Simulation summary

ordered Mg₀.₂₅Zn₀.₇₅O (Pmc2₁, orthorhombic), +3% shear strain between [010] and [001] / DFT-r2SCAN / mh* (harmonic average over directions): 0.878 m_0 / strain-induced change in total energy: 1.396 meV/atom / shear component of the stress tensor: 1.264 GPa
HBr phase III, -1.2% biaxial strain in the (001) plane / rev-vdW-DF2 / mh* (harmonic average over directions): 1.135 m_0 / strain-induced change in total energy: 0.336 meV/atom / average in-plane stress (tensile positive): -0.137 GPa
C₁₀H₆N₄O₄ (Fmmm, orthorhombic) / DFT-r2SCAN / mh* (harmonic average over directions): 1.803 m_0
C₂₈H₁₄O₆ (P2₁/c, monoclinic) / MVS / mh* (harmonic average over directions): 2.974 m_0
C₆H₈O₄ (P1, triclinic), at 3 GPa / TASK (remark: doubtful: the cell's symmetry or starting geometry may have kept it from a lower structure) / mh* (harmonic average over directions): 4.299 m_0
C6H11AuCl2S3 (P212121), +2% uniaxial strain along [001] / rVV10 / mh* (harmonic average over directions): 5.000 m_0 / strain-induced change in total energy: 0.232 meV/atom / uniaxial stress (+ tensile, − compressive): 0.373 GPa
B₂Al₅P₇ (R3m, rhombohedral), at 4 GPa / DFT-PBEsol / mh* (harmonic average over directions): 0.367 m_0
CH₈N₄O₄S (P1̄, triclinic) / rVV10 (remark: doubtful) / mh* (harmonic average over directions): 6.021 m_0